Calculated properties

Within HSE06, ordered Ba0.5Sr1.5ZrS2Te2 (space group Amm2, no. 38) is found to have an average distance from Sr to its 9 nearest neighbors of 3.448 Å.